DFT results

1. As2In7P2Sb3 [R3m], ε_[0001] = -2.4%, uniaxial: DFT-r2SCAN a-axis length 4.441 Å, length of lattice vector c 74.04 Å, crystallographic density D_x 5.439 g cm⁻³, mean distance to the closest neighbouring atom 2.641 Å, minimum distance from P to its nearest neighbors 2.537 Å, maximum first-shell bond length around phosphorus 2.655 Å